{"compound": "Ni(CO)(a) → Ni(a) + CO(a) on the (111) face of nickel", "method": "rev-vdW-DF2", "remark": "the saddle has no imaginary mode on a rigid slab", "nickel-carbon distance in the activated complex (bond being broken) [angstrom]": 2.98, "transition-state net Bader charge of the adsorbate [e]": -0.27, "E_ZPE(TS) − E_ZPE(IS) [eV]": 0.00}
{"compound": "the reaction Ni(cyclo[C(CHCH3)CHCHCHCH])* → Ni* + cyclo[C(CHCH3)CHCHCHCH]* on Si-terminated NiSi2(111)", "method": "rev-vdW-DF2", "nickel-carbon distance in the activated complex (bond being broken) [angstrom]": 2.65, "imaginary frequency of the transition state (magnitude, rigid slab) [1/cm]": 40, "transition-state net Bader charge of the adsorbate [e]": -1.20, "E_ZPE(TS) − E_ZPE(IS) [eV]": -0.01}
{"compound": "the reaction Ni(Cp)* → Ni* + (Cp)* on Ni-terminated δ-Ni2Si(100) (axes b < a < c)", "method": "rev-vdW-DF2", "remark": "the saddle has no imaginary mode on a rigid slab", "nickel-carbon distance in the activated complex (bond being broken) [angstrom]": 2.86, "transition-state net Bader charge of the adsorbate [e]": -0.36, "E_ZPE(TS) − E_ZPE(IS) [eV]": 0.00}
{"compound": "reaction Ni(CO)4* → Ni(CO)3* + CO* on Al/Ni-terminated NiAl(110) precovered with 6.4 CO per nm²", "system": "slab area 0.94 × 10⁻¹⁴ cm² per cell", "method": "rev-vdW-DF2", "nickel-carbon distance in the activated complex (bond being broken) [angstrom]": 2.13, "imaginary frequency of the transition state (magnitude, rigid slab) [1/cm]": 82, "transition-state net Bader charge of the adsorbate [e]": -0.88, "E_ZPE(TS) − E_ZPE(IS) [eV]": -0.04}
{"compound": "Ni(CO)3(ads) → Ni(CO)2(ads) + CO(ads) on mixed-terminated (Ni/Si) NiSi(111)", "method": "rev-vdW-DF2", "nickel-carbon distance in the activated complex (bond being broken) [angstrom]": 2.20, "imaginary frequency of the transition state (magnitude, rigid slab) [1/cm]": 61, "transition-state net Bader charge of the adsorbate [e]": -0.80, "E_ZPE(TS) − E_ZPE(IS) [eV]": -0.01}